Formula  Space group  System  Theory  Remark  Surface formation energy [J m-2]
tetragonal LaOs2Si2(1 0 0) surface  No. 139  6.3 Å film  MACE-MPA-0 (machine-learned potential)  -  1.93
rock salt cadmium(II) sulfide(1 1 0) surface  No. 225  9.5 Å film  DFT-PBE  doubtful: it includes the strain energy of another functional's geometry  0.58